Computed values

amorphous ternary oxide containing gallium and zinc in a mole ratio of 1 to 2, Ga atom (bonded to 4 O; 2.51 Å from the defect) at interstitial H (charge -1; as a hydroxyl; nearest metals Ga at 2.3 Å, Ga at 2.5 Å, Ga at 2.5 Å, Zn at 3.0 Å and Zn at 3.5 Å) | r2SCAN (remark: not checked against measurements; a learned potential made the glass; metals trap two of the electrons, and in HSE06 such forms are almost never as stable as charge +1; without the cell's charged background, about 0.2 eV higher per unit of positive charge; with the core hole its sign may differ) | Ga 1s binding energy shift without final-state effects, relative to the Ga average in the defect-free film: 0.05 eV | initial-state gallium 1s core-electron binding energy minus that of the same atom without the defect: 0.08 eV
amorphous ternary oxide containing indium and gallium in a mole ratio of 1 to 5, Ga atom (bonded to 4 O; 3.41 Å from the defect) (the lower in shift of 2 such) at an O vacancy with two H 4.0 and 5.8 Å away (charge +2; as one H on metal and a hydroxyl; the missing O was bonded to 3 Ga; the metals nearest to the vacant site are Ga at 2.1 Å, Ga at 2.2 Å, Ga at 2.6 Å, Ga at 2.8 Å and Ga at 3.0 Å) | r2SCAN (remark: not checked against measurements; a learned potential made the glass; includes a lasting rearrangement of the glass; without the cell's charged background, about 0.2 eV higher per unit of positive charge; with the core hole its sign may differ) | Ga 1s binding energy shift without final-state effects, relative to the Ga average in the defect-free film: 0.19 eV | initial-state gallium 1s core-electron binding energy minus that of the same atom without the defect: 0.23 eV
amorphous Ga-Zn oxide (Ga:Zn = 5:1), Ga atom (bonded to 4 O; 3.89 Å from the defect) at interstitial H (charge +1; as a hydroxyl; nearest metals Ga at 2.3 Å, Zn at 2.3 Å, Ga at 2.6 Å, Ga at 2.7 Å and Ga at 2.8 Å) | r2SCAN (remark: not checked against measurements; a learned potential made the glass; includes a lasting rearrangement of the glass; without the cell's charged background, about 0.2 eV higher per unit of positive charge; with the core hole its sign may differ) | Ga 1s binding energy shift without final-state effects, relative to the Ga average in the defect-free film: 0.27 eV | initial-state gallium 1s core-electron binding energy minus that of the same atom without the defect: 0.01 eV
amorphous Ga$_2$O$_3$, Ga atom (bonded to 4 O; 3.69 Å from the defect) at interstitial H (charge -1; as a hydroxyl; nearest metals Ga at 2.5 Å, Ga at 2.5 Å, Ga at 2.8 Å, Ga at 2.9 Å and Ga at 3.1 Å) | r2SCAN (remark: not checked against measurements; a learned potential made the glass; metals trap two of the electrons; without the cell's charged background, about 0.2 eV higher per unit of positive charge; with the core hole its sign may differ) | Ga 1s binding energy shift without final-state effects, relative to the Ga average in the defect-free film: -0.35 eV | initial-state gallium 1s core-electron binding energy minus that of the same atom without the defect: -0.04 eV
amorphous ternary oxide containing gallium and zinc in a mole ratio of 2 to 1, Ga atom (bonded to 4 O; 3.50 Å from the defect) at interstitial H (charge +1; as a hydroxyl; nearest metals Zn at 2.4 Å, Ga at 2.4 Å, Ga at 2.6 Å, Zn at 2.6 Å and Ga at 2.8 Å) | r2SCAN (remark: not checked against measurements; a learned potential made the glass; includes a lasting rearrangement of the glass; without the cell's charged background, about 0.2 eV higher per unit of positive charge; with the core hole its sign may differ) | Ga 1s binding energy shift without final-state effects, relative to the Ga average in the defect-free film: -0.12 eV | initial-state gallium 1s core-electron binding energy minus that of the same atom without the defect: 0.02 eV
amorphous ternary oxide containing indium and gallium in a mole ratio of 1 to 1, Ga atom (bonded to 4 O; 2.49 Å from the defect) at interstitial H (charge +1; as a hydroxyl; nearest metals Ga at 2.4 Å, Ga at 2.5 Å, Ga at 2.5 Å, Ga at 2.6 Å and In at 3.2 Å) | r2SCAN (remark: not checked against measurements; a learned potential made the glass; without the cell's charged background, about 0.2 eV higher per unit of positive charge; with the core hole its sign may differ) | Ga 1s binding energy shift without final-state effects, relative to the Ga average in the defect-free film: 0.14 eV | initial-state gallium 1s core-electron binding energy minus that of the same atom without the defect: 0.14 eV
amorphous Ga-Zn oxide (Ga:Zn = 1:1), Ga atom (bonded to 4 O; 3.03 Å from the defect) at interstitial H (charge -1; as a hydroxyl; nearest metals Zn at 2.2 Å, Ga at 2.5 Å, Zn at 2.5 Å, Zn at 2.7 Å and Ga at 3.0 Å) | r2SCAN (remark: not checked against measurements; a learned potential made the glass; metals trap two of the electrons; without the cell's charged background, about 0.2 eV higher per unit of positive charge; with the core hole its sign may differ) | Ga 1s binding energy shift without final-state effects, relative to the Ga average in the defect-free film: -0.09 eV | initial-state gallium 1s core-electron binding energy minus that of the same atom without the defect: -0.21 eV
amorphous In-Ga-Zn oxide (In:Ga:Zn = 3:2:1), Ga atom (bonded to 5 O; to 4 O without the defect; 2.76 Å from the defect) at interstitial H (charge -1; as H on metal; nearest metals In at 1.8 Å, Ga at 2.0 Å, Zn at 2.0 Å, Ga at 2.8 Å and Ga at 3.1 Å) | r2SCAN (remark: not checked against measurements; a learned potential made the glass; usually not the lowest form at this charge; without the cell's charged background, about 0.2 eV higher per unit of positive charge; with the core hole its sign may differ) | Ga 1s binding energy shift without final-state effects, relative to the Ga average in the defect-free film: 0.41 eV | initial-state gallium 1s core-electron binding energy minus that of the same atom without the defect: 0.00 eV
amorphous In-Ga-Zn oxide (In:Ga:Zn = 1:4:1), Ga atom (bonded to 4 O; 3.50 Å from the defect) at interstitial H (charge -1; as H on metal; nearest metals Ga at 1.6 Å, Ga at 2.1 Å, In at 3.1 Å, Ga at 3.3 Å and Ga at 3.4 Å) | r2SCAN (remark: not checked against measurements; a learned potential made the glass; usually not the lowest form at this charge; includes a lasting rearrangement of the glass; without the cell's charged background, about 0.2 eV higher per unit of positive charge; with the core hole its sign may differ) | Ga 1s binding energy shift without final-state effects, relative to the Ga average in the defect-free film: 0.21 eV | initial-state gallium 1s core-electron binding energy minus that of the same atom without the defect: 0.06 eV
amorphous In-Ga-Zn oxide (In:Ga:Zn = 2:3:1), Ga atom (bonded to 5 O; 3.81 Å from the defect) at an O vacancy holding one H (charge +1; as H on metal; the missing O was bonded to 1 In and 2 Ga; nearest metals Ga at 1.8 Å, In at 2.2 Å, Ga at 2.5 Å, Ga at 3.4 Å and Ga at 3.8 Å) | r2SCAN (remark: not checked against measurements; a learned potential made the glass; without the cell's charged background, about 0.2 eV higher per unit of positive charge; with the core hole its sign may differ) | Ga 1s binding energy shift without final-state effects, relative to the Ga average in the defect-free film: 0.38 eV | initial-state gallium 1s core-electron binding energy minus that of the same atom without the defect: -0.12 eV
amorphous ternary oxide containing indium and gallium in a mole ratio of 1 to 2, Ga atom (neighbours O at 1.84, 1.89 and 1.91 Å; H at 1.52 Å; nearest metal Ga at 2.68 Å; 1.52 Å from the defect) at an O vacancy holding one H (charge -1; as H on metal; the missing O was bonded to 2 In and 2 Ga; nearest metals In at 1.8 Å, Ga at 2.0 Å, In at 2.1 Å, Ga at 2.5 Å and Ga at 3.7 Å) | r2SCAN (remark: not checked against measurements; a learned potential made the glass; metals trap two of the electrons, and in HSE06 such forms are almost never as stable as charge +1; without the cell's charged background, about 0.2 eV higher per unit of positive charge; with the core hole its sign may differ) | Ga 1s binding energy shift without final-state effects, relative to the Ga average in the defect-free film: 0.05 eV | initial-state gallium 1s core-electron binding energy minus that of the same atom without the defect: -0.21 eV
amorphous mixed oxide of indium, gallium and zinc in the atomic proportions 1:2:1, Ga atom (bonded to 4 O; 3.07 Å from the defect) at an O vacancy (charge 0; the missing O was bonded to 1 In, 1 Ga and 1 Zn; nearest metals Ga at 1.7 Å, Zn at 1.7 Å, In at 2.9 Å, Ga at 3.1 Å and Ga at 3.2 Å) | r2SCAN (remark: not checked against measurements; a learned potential made the glass; includes a lasting rearrangement of the glass; with the core hole its sign may differ) | Ga 1s binding energy shift without final-state effects, relative to the Ga average in the defect-free film: 0.10 eV | initial-state gallium 1s core-electron binding energy minus that of the same atom without the defect: 0.09 eV
amorphous phase of InGaZnO$_4$ (3 K/ps quench), Ga atom (bonded to 4 O; 2.27 Å from the defect) at interstitial H (charge -1; as a hydroxyl; nearest metals Ga at 2.3 Å, Zn at 2.4 Å, Zn at 2.5 Å, Zn at 2.6 Å and In at 2.6 Å) | r2SCAN (remark: not checked against measurements; a learned potential made the glass; it may ionize in a larger cell; metals trap two of the electrons, and in HSE06 such forms are almost never as stable as charge +1; without the cell's charged background, about 0.2 eV higher per unit of positive charge; with the core hole its sign may differ) | Ga 1s binding energy shift without final-state effects, relative to the Ga average in the defect-free film: 0.10 eV | initial-state gallium 1s core-electron binding energy minus that of the same atom without the defect: 0.32 eV